First-principles data

amorphous In-Zn-O with In:Zn = 1:3, Zn atom (bonded to 4 O; 1.99 Å from the defect) at an O vacancy (charge +2; the missing O was bonded to 1 In and 4 Zn; nearest metals Zn at 2.0 Å, Zn at 2.0 Å, In at 2.3 Å, Zn at 2.8 Å and Zn at 2.9 Å) by HSE06 on r²SCAN geometries (remark: such values missed their lab check; a learned potential made the glass) → ⁶⁷Zn quadrupolar coupling constant C_Q -20.9 MHz
elementary step SiH4* + Br* ⟶ SiH3* + HBr* on Br-precovered Mo(110) at 6.2 Br per nm², 1.12 nm² cell by harmonic transition-state theory on rev-vdW-DF2 (remark: this method missed its lab check on clean surfaces' barriers; an adsorbed state may be short-lived; the barrier may be too high, as the path starts above the reactants' lowest state; only an estimate, as no saddle converged; further bonds break past the saddle) → log10 of the reverse rate constant in s⁻¹ at 300 °C, per site at unit coverages 7.5
diamond cubic silicon (space group Fd-3m), pair made of a Ga substitutional and a C interstitial, charge -1, atom: C with 3 Si at 1.75 to 1.81 Å, part of the defect by r²SCAN ΔSCF (remark: such values missed their lab check; one k-point can split like atoms by about 0.3 eV) → C 1s core-level binding energy shift relative to substitutional C on the Si site in charge state 0 -2.88 eV, initial-state contribution to the C 1s core-level shift relative to substitutional C on the Si site in charge state 0 -2.82 eV, C 1s XPS shift due to final-state effects (referenced to carbon substituting for silicon in the 0 charge state) -0.06 eV
4-layer stack of H-MoTe2 in AbA CaC AbA BaB stacking, sites lettered from the bottom, anions in capitals by r²SCAN+rVV10 (remark: not checked against measurements) → layer-layer binding energy per vdW interface 21.95 meV Å⁻², change in electrostatic potential from the bottom vacuum to the top vacuum -0.9 mV, out-of-plane 2D polarization (positive upward) -0.008 pC/m
amorphous HfO2 film surface with an areal OH density of 6.7/nm², reaction O-[C4H12NSi]* + HfCl4 → O-HfCl3* + [C4H12NSi]Cl at a full inhibitor layer of bis(dimethylamino)dimethylsilane (bound by SiMe2(NMe2)2 + H* → SiC4H12N* + C2H7N; 1.7 per nm²), less one molecule per cell,, 1.19 nm² cell by rev-vdW-DF2//r²SCAN+rVV10 (remark: not checked against measurements; one patch of a glass that a learned potential made; other bonds change too) → E(adsorbed products) − E(separated reactants) -0.52 eV, ΔE_rxn (separated reactants → separated products) -0.01 eV
clean α-Al2O3(0001), F atom (bonded to Cl, and to Al of the surface) of intact adsorbed ClF3, coverage 0.73 per nm² by r²SCAN+rVV10 (remark: at best metastable, as a reacted form is lower) → r(F-Cl) 1.94 Å, adsorbate–surface F–Al bond length 1.83 Å, height relative to the topmost heavy atom of the surface before adsorption 2.1 Å
polar orthorhombic Hf0.5Zr0.5O2 (space group Pca2_1) with 12.5% of the cations replaced by Al and 12.5% by Ta, stress-free, one quasi-random Hf12Zr12Al4Ta4O64 cell, single domain, axis 1 the long one and 3 along the polarization as counted from fluorite by r²SCAN+rVV10 (remark: not checked against measurements) → C44 77 GPa, C55 54 GPa, C66 98 GPa
ZrO2, tetragonal, S.G. P42/nmc, 6.25% of cation sites occupied by Ge, clamped to the polar phase's (111) plane at +1% biaxial strain, in its own lowest orientation, one quasi-random Zr30Ge2O64 cell by r²SCAN+rVV10 (remark: not checked against measurements) → smallest of the three pseudocubic lattice parameters 5.078 Å, middle pseudocubic lattice parameter 5.094 Å, length of the longest pseudocubic cell edge 5.235 Å
amorphous InGaZnO4 (a-InGaZnO4), O atom (bonded to 3 Ga; 2.83 Å from the defect) at an O vacancy holding one H (charge +1; as H on metal; the missing O was bonded to 2 Ga and 1 Zn; nearest metals Ga at 1.9 Å, Zn at 2.4 Å, Ga at 2.9 Å, Ga at 3.0 Å and In at 3.5 Å) by DFT (r2SCAN) (remark: such values missed their lab check; a learned potential made the glass) → ¹⁷O NMR quadrupolar coupling parameter C_Q 4.65 MHz, quadrupolar asymmetry parameter ηQ 0.76
InAs (indium arsenide) (space group F-43m), nitrogen on an arsenic site at a coherent twin boundary (CTB) on (111), a rotation twin, charge 0 by PBEsol on r²SCAN geometries (remark: not checked against measurements) → segregation energy at the site closest to the fault plane (negative = bound) -0.011 eV
N on O's site in amorphous In-Zn oxide (In:Zn = 1:1), mean over sites, Fermi level at the conduction band minimum, against ½N2 and ½O2 by hybrid DFT (HSE06) (remark: a learned potential made the glass; not checked against measurements, and a related check on crystals missed; a single hole may be bound too weakly) → energy of formation for charge state 0 4.71 eV
m-zirconia, pair made of N substituting for O and a H interstitial, charge -1, spin 1/2, on the O site with 3 Zr at a mean 2.09 Å, about C1 symmetry, nucleus: N with 1 H at 1.03 Å and 3 Zr at 2.11 to 2.20 Å, part of the defect, 2.17 Å from the atom with the most spin by PBEsol on HSE06 geometries (remark: this charge is never the stable one) → isotropic hyperfine parameter A_iso of ¹⁴N -0.42 MHz, nitrogen-14 anisotropic hyperfine parameter (A∥ − a)/2 -0.07 MHz, e²Qq/h (¹⁴N) 2.41 MHz, net unpaired spin inside the atomic Voronoi polyhedron 0.004 electrons